Tetrakis(dimethylamido)hafnium adsorbed on a full inhibitor layer of butanethiol (bound by BuSH → C4H9S* + ½ H2; 5.9 per nm²) on bare Cu(100) surface (in-plane cell area 1.01 nm²) was studied in transition-state theory on optB88-vdW//r²SCAN+rVV10 (remark: not checked against measurements; with estimated vibrations), where its log10 of the rate coefficient for molecular desorption in s⁻¹ at 150 °C equals 9.3, its log10 of the rate coefficient for molecular desorption in s⁻¹ at 250 °C equals 11.2 and its log10 of the rate coefficient for molecular desorption in s⁻¹ at 350 °C equals 12.4.
(ethylcyclopentadienyl)(pyrrolyl)ruthenium adsorbed on a full inhibitor layer of (dimethylamino)trimethylsilane (bound by SiMe3(NMe2) + H* → SiC3H9* + C2H7N; 2.8 per nm²) on amorphous SiO2 with 4.1 OH per 100 Å² of surface (in-plane cell area 1.45 nm²) was studied in transition-state theory on ωB97M-V//r²SCAN+rVV10 (remark: not checked against measurements; one patch of a glass that a learned potential made; the slab has a lower form; with estimated vibrations), where its log10 of the rate coefficient for molecular desorption in s⁻¹ at 150 °C equals 10.3, its log10 of the rate coefficient for molecular desorption in s⁻¹ at 250 °C equals 11.8 and its log10 of the rate coefficient for molecular desorption in s⁻¹ at 350 °C equals 12.8.
Tetrakis(dimethylamido)hafnium adsorbed on chlorinated monoclinic HfO2(-111), with 2.3 terminal Cl and 6.9 bridging Cl per nm² (1.31 nm² cell) was studied in transition-state theory on optB88-vdW//r²SCAN+rVV10 (remark: not checked against measurements; includes the strain of a crowded layer), where its log10 of the rate coefficient for molecular desorption in s⁻¹ at 150 °C equals 9.4, its log10 of the rate coefficient for molecular desorption in s⁻¹ at 250 °C equals 11.4 and its log10 of the rate coefficient for molecular desorption in s⁻¹ at 350 °C equals 12.6.